crystal; system; theory; remark; initial-state indium 1s core-electron binding energy minus its mean value in the film without defects [eV]; change in the atom's initial-state In 1s binding energy on introducing the defect [eV]
low-density a-InGaZnO4 (ρ = 5.24 g/cm³); "In atom (bonded to 6 O; 3.91 Å from the defect) at an O vacancy (charge 0; the missing O was bonded to 1 In, 1 Ga and 2 Zn; nearest metals Ga at 1.5 Å, In at 1.9 Å, Zn at 2.4 Å, Zn at 2.5 Å and Zn at 3.6 Å)"; r²SCAN; "not checked against measurements; a learned potential made the glass; with the core hole its sign may differ"; 0.18; 0.01